Simulation summary

1. monoclinic zirconium dioxide (P2₁/c, #14), Li_Zr, charge -2, spin 1/2, about C1 symmetry, nucleus: O with 2 Zr at 2.17 to 2.23 Å and 1 Li at 2.18 Å, with the most spin: r2SCAN on HSE06 geometries (remark: this charge is never the stable one) CQ(¹⁷O) -14.6 MHz, Voronoi spin population of the atom 0.836 electrons
2. boron nitride (BN) (P6₃/mmc, #194), layered hexagonal form, [101̄0] tension, lateral stresses zero: r2SCAN+rVV10 gap between the layers (at 0% tensile strain) 3.263 Å, gap between the layers (at 1% tensile strain) 3.262 Å, gap between the layers (at 2.5% tensile strain) 3.261 Å, gap between the layers (at 5% tensile strain) 3.257 Å, gap between the layers (at 7.5% tensile strain) 3.248 Å, gap between the layers (at 10% tensile strain) 3.243 Å